Calculated properties

- Zn2Ag2Sr3P4 (P-3m1), neutral missing Ag atom (v_Ag), 33 atoms/cell: r2SCAN meta-GGA density of states within about 0.4 eV of the Fermi level 0.093 states/eV per atom
- Ag3Pd12Rh (P4/mmm), neutral missing Ag atom (v_Ag) (site 1 of 2), 32 atoms/cell: r2SCAN meta-GGA mean outward shift of the defect site's first shell of neighbours -0.054 Å, largest shift of a host atom 0.085 Å
- CaH2F4(010) (Fddd), slab thickness = 12.6 Å: r2SCAN meta-GGA surface energy 0.5 J/m2
- ordered InP0.2As0.8 (I4/mmm): r2SCAN meta-GGA density of states within about 0.2 eV of the Fermi level 0.505 states/eV per atom
- SnTiHfS6 (R3), two-dimensional crystal, N = 2 layers: r2SCAN+D3(BJ) electron effective mass 0.56 m_e
- PtBaTeO6(11-20) (P312), slab thickness = 7.9 Å: r2SCAN meta-GGA (remark: doubtful: the cells may differ in a second way, such as a distortion that only some of them made, so their differences needn't come from the stated change) electron affinity 4.9 eV
- Mg2SeTe (P4/mmm), (110) surface, 8.6 Å film: HSEsol (remark: doubtful: it includes the strain energy of another functional's geometry) surface energy 0.3 J/m2
- Mo3Hf2Ge4(010) (P21/c), slab thickness = 10.2 Å: PET-OMAD-S (machine-learned potential) surface energy 2.0 J/m2